[In(C6H5N3)(H2O)5]3+ cation in aqueous media, octahedral, singlet, ligand bound by 1 ring N, protonated at ring N; ligand, in any protonation state: benzotriazole; B3LYP-D4/C-PCM with no outer waters; highest harmonic vibrational frequency: 3792 cm⁻¹